| Compound | Symmetry | Case | Method | PBEsol energy above the lower-energy polymorph reported for this attempt [meV atom⁻¹] |
|---|---|---|---|---|
| bixbyite Al2O3 | No. 206 | compare: structure | PBEsol against the same structure relaxed again | 35 |
| YAl2 | I41/amd | compare: structure | PBEsol against the same structure relaxed again | 153 |